Calculations on an atomically thin sheet of TaMoSe4 [#8] (2 monolayers) with PBE (remark: doubtful: it includes the strain energy of another functional's geometry) yield an energy of cleavage of -0.09 J/m2.
Calculations on a sheet of Janus PtSSe [P3m1] (3 layers) with PBE+D3(BJ) (remark: doubtful) yield a work function φ of 5.61 eV.
With PBE, we obtain for β′-CuZn (110) (t_film = 8.4 Å) an average distance from each atom to its closest neighbor of 2.572 Å, a z_max − z_min of the slab's atomic positions of 6.668 Å and a closest atom–atom distance of 2.556 Å.
With PBEsol, we obtain for Cd5S3SeTe (11-20) [#160] (t_film = 8.5 Å) an ionization potential of 5.64 eV.
Calculations on an atomically thin sheet of Mo3ReS8 [#8] (layer count 1) with PBE+D3(BJ) yield an energy of cleavage of 0.54 J/m2.
Calculations on P substituting for S in MoSSe [R3m] (under -3% of biaxial strain in the (0001) plane (on the ordered crystal's own axes), 1 in 12) with PBE+D3(BJ) yield a substitution energy E_sub of 1.82 eV.
With PBEsol, we obtain for Al2PAs [#8] a theoretical bandgap energy of 1.35 eV.
With PBE+D3(BJ), we obtain for HfSn2S4Se2 [Cm] a cell volume per atom of 23.2 Å³ per atom.
With PBE+D3(BJ), we obtain for a sheet of ZrSSe [P3m1] (3 layers) a theoretical bandgap energy of 0.47 eV. Experimentally, ZrSSe (P-3m1) has a band gap of 1.46 eV (single crystal, n-type, approximate).
Calculations on Si2CGe (11-20) [#156] (t_film = 6.8 Å) with MS2 yield an ionization potential of 4.59 eV.
Calculations on an atomically thin sheet of 3R-molybdenum diselenide (3 monolayers) with HSE06@PBE yield a theoretical Eg (direct) of 2.025 eV. Measurements on bulk MoSe2 (P63/mmc) find a smallest direct gap of 1.57 eV (300 K, A exciton transition energy, exciton binding not added).
With vdW-DF-C09, we obtain for BaFe2P2O8 (100) [#2] (t_film = 8.1 Å) (remark: doubtful: it includes the strain energy of another functional's geometry) a surface energy γ of 0.78 J/m2.
Calculations on LuScP2 [P4/mmm] with PBE yield a cell volume per atom of 19.9 Å³ per atom.
Calculations on HgMg2SeTe2 (100) [#44] (t_film = 6.7 Å) with PBE yield a conduction band minimum below the vacuum level of 3.75 eV.
Calculations on RbKSn8P6O24 [#146] with r²SCAN yield a mass density of 3.926 g/cm³, an average distance from each atom to its closest neighbor of 1.718 Å, a cell parameter a of 9.870 Å, a unit-cell parameter c of 24.73 Å, a K–neighbour distance averaged over the 12 closest atoms of 2.923 Å and a Rb–neighbour distance averaged over the 12 closest atoms of 2.955 Å.
Calculations on TaWN2 (100) [#44] (t_film = 5.8 Å) with vdW-DF yield a N(E) within ~0.2 eV of EF of 0.634 states/eV per atom.